Simulation summary

r2SCANh run on orthorhombic PbBi16Mg7O48 (Fmmm) finished: ΔE_f = -1.3 eV atom⁻¹
DFT (r2SCAN) run on tetragonal Pt3Be2Zn (P4/mmm) finished: rigidity modulus = 92 GPa, modulus of elasticity in tension = 241 GPa
r2SCAN+U+rVV10 run on ScMoO2 (C2/c) finished: calculated band-gap energy = 0.4 eV
hybrid DFT (HSE06) run on monoclinic WTc2P12 (C2/c) finished: calculated band-gap energy = 0.4 eV
DFT (r2SCAN) run on tetragonal Ba4YCuW2O12 (P4/mmm) finished: mean atomic volume = 14 Å³ per atom
DFT (r2SCAN) run on tetragonal HfIr2 (I4_1/amd), (118)-oriented surface finished: electron work function = 4.6 eV
hybrid DFT (HSE06) run on orthorhombic MgSiAsP (I2_12_12_1) finished: calculated smallest direct gap = 1.89 eV
r2SCAN+U run on triclinic Ga7Ti8AsF48 (P-1) (remark: the magnetic order is undecided) finished: max. atomic moment = 0.72 μB, magnetic polarization J = 0.11 T, energy advantage of parallel spin alignment over the best alternative arrangement = 0.0 meV per magnetic atom
DFT (r2SCAN) run on rock-salt RuH finished: calculated band-gap energy = 0.0 eV
DFT (r2SCAN) run on triclinic BaGe7P10 (P1) finished: ΔE_f = -0.2 eV atom⁻¹
DFT (r2SCAN) run on hexagonal MgPdSi (P6_3/mmc), (10-13)-oriented surface (remark: perhaps lowered by a distortion) finished: specific surface energy = 0.8 J/m²
DFT (r2SCAN) run on tetragonal Ti2Pd5Ag4Pb (P4/mmm) finished: ΔE_f = -0.2 eV atom⁻¹
DFT-LDA run on cubic Zn3BeSe4 (P-43m) finished: bulk modulus = 74 GPa
G₀W₀@r2SCAN (with r2SCAN's spin-orbit coupling added) run on Sr2AuP (P21/m) finished: calculated direct QP gap (G₀W₀+SOC) = 1.39 eV, calculated direct QP gap minus fundamental QP gap (G_0W_0, SOC included) = 0.00 eV
HSE06+TS (on r2SCAN+U+rVV10's structures) run on rhombohedral CrCl3, scheme: MBD-FI, parts: layers finished: HSE06 exfoliation energy E_exf with TS dispersion correction = 12.84 meV/Å^2
r2SCANh run on cubic Mo3Co3N (Fd-3m) finished: calculated band-gap energy = 0.0 eV